* MgTiFe4 (space group F-43m), Ag substituting for Mg, 1 in 4: r²SCAN (remark: doubtful) unit cell dimension a 6.887 Å, average of the 16 shortest interatomic distances from the doping site 2.905 Å, volume change per atom -0.052 %
* chalcopyrite InCuTe2, Sc substituting for Cu (Sc_{Cu}), site fraction 1/8: GGA-PBEsol (remark: doubtful) substitution energy -0.7 eV
* CoCu5Al (space group R3m), (11-20) surface, 5.1 Å film: GGA-PBEsol (remark: doubtful) density of states N(E) averaged over approximately EF ± 0.2 eV 0.570 states/eV per atom
* tetragonal titanium aluminum nitride TiAlN (space group #119), vanadium substituting for Ti, site fraction 1/10: LDA (remark: doubtful: it includes the strain energy of another functional's geometry) substitution energy 0.6 eV
* ZnAlPS (space group R3m), (11-20) surface, 5.7 Å film: mTASK E_vac − E_CBM 3.6 eV
* rhombohedral hafnium zirconium oxide HfZr3O (space group #166): HSE12 density of states N(E) averaged over approximately EF ± 0.4 eV 0.509 states/eV per atom
* ScTi3Co4Ni4 (space group Cm): SevenNet-l3i5 (machine-learned potential) GH 60.47 GPa, E_VRH 160.9 GPa, maximum zone-centre vibrational frequency of the computational cell 372.6 cm^-1, formation energy referenced to the R3m phases of ScTi3Co8 and ScTi3Ni8 4.424 meV per atom, Poisson's ratio (Hill) 0.330, longitudinal sound velocity vl (polycrystalline) 5.733 km/s
* rhombohedral NbKO3: HSE theoretical width of the largest electronic gap close to EF 3.688 eV, theoretical energy gap between occupied and unoccupied states 3.688 eV
* orthorhombic Ge2Si3C5 (space group #44): r2SCAN+rVV10 unit cell dimension a 2.903 Å, cell length b 2.934 Å, c-axis length 28.86 Å, density 3.912 g/cc, average nearest-neighbor distance 1.872 Å, average spacing between adjacent layers 14.43 Å
* tetragonal hafnium copper germanide HfCuGe2 (space group #129): GGA-PBEsol V/N 16 Å3/atom
* orthorhombic In2Al intermetallic (space group #70), (010) facet, t_film = 4.8 Å: PET-MAD-S 1.6 (machine-learned potential) surface energy σ 0.5 J/m^2
* Ba3NiO4 (space group R-3c): PBE0 theoretical width of the largest electronic gap close to EF 4.319 eV, theoretical energy gap between occupied and unoccupied states 4.319 eV, largest single-site spin moment (m_max) 1.510 μ_B
* trigonal CdNa2STe (space group #156), (11-20) facet, t_film = 6.8 Å: N12-SX VBM depth below vacuum 5.1 eV
* chalcopyrite SnZnAs2, Mg substituting for Sn (Mg_{Sn}), site fraction 1/8: HSE (remark: doubtful: it includes the strain energy of another functional's geometry) substitution energy 0.9 eV
* VInO4-V, P substituting for O (P_{O}) (2-fold site), 6.25% P substitution: GGA-PBEsol theoretical width of the largest electronic gap close to EF 0.774 eV, theoretical energy gap between occupied and unoccupied states 0.118 eV
* rhombohedral MnFe intermetallic (space group #166): GGA-PBEsol (remark: doubtful: the cells may be in different spin or electronic states, so their differences needn't come from the stated change) magnetic moment 0.1 Bohr magnetons per atom
* LaSn (space group Cmcm), (001) surface, 11.0 Å film: r²SCAN surface energy σ 0.8 J/m^2
* L12 Cu3Au (space group #221), In substituting for Cu (In_{Cu}), site fraction 1/24: MS-B86bl (remark: doubtful: it includes the strain energy of another functional's geometry) substitution energy 0.2 eV
* tetragonal Sc3Zr intermetallic (space group #123): HSEsol theoretical electronic band gap 0.0 eV
* TiTa5W6 (space group Immm): r²SCAN V/N 17 Å3/atom
* tetragonal ZrNi2Al5 intermetallic (space group #139), Hf substituting for Zr (Hf_{Zr}), site fraction 1/5: HSE substitution energy 0.4 eV
* cubic perovskite CdCsCl3, neutral Cd-site vacancy (V_{Cd}), 40-atom supercell, referenced to the pure elements: r2SCAN+rVV10 energy of formation 5.6 eV
* Sc2TiRh5B2 (space group P4/mbm), La substituting for Sc, 1 in 8: MACE-MPA-0 (machine-learned potential) substitution energy 1.6 eV
* tetragonal PdNiCu4 intermetallic (space group #123): PET-OMat-S (machine-learned potential) minimum optical phonon frequency ω_min at the Γ point (imaginary modes negative) 90.80 cm^-1
* orthorhombic rubidium platinum sulfide Rb2Pt3S4 (space group #69), (110) facet, t_film = 5.5 Å: HISS+SOC theoretical electronic band gap 1.3 eV
* monoclinic GaIn5As2Sb4 (space group #5), (100) facet, t_film = 20.1 Å: HSE VBM depth below vacuum 4.8 eV
* tetragonal zirconium titanium nickel antimonide Zr2TiNi4Sb4 (space group #121), neutral Ti antisite on the Ni site (Ti_{Ni}), 33-atom supercell, referenced to the pure elements: r2SCAN+rVV10 (remark: doubtful: it includes the strain energy of another functional's geometry) energy of formation 0.5 eV
* Mo3W2S2Se8, two-dimensional crystal: r²SCAN E_vac − E_CBM 4.0 eV
* Si, Br on a lattice site (Br_{Si}), site fraction 1/54: r2SCAN-L (remark: doubtful) substitution energy 2.9 eV
* orthorhombic cadmium zinc sulfide Cd4ZnS5 (space group #44), (100) facet, t_film = 8.1 Å: PET-OMAD-S (machine-learned potential) surface energy σ 0.4 J/m^2
* Al5P2Sb3 (space group I-4m2): HSE conduction-band effective mass 0.24 m_e
* Ti6Bi2P (space group P-62m), (10-10) surface, 6.3 Å film: HSE (remark: doubtful: it includes the strain energy of another functional's geometry) surface energy σ 1.3 J/m^2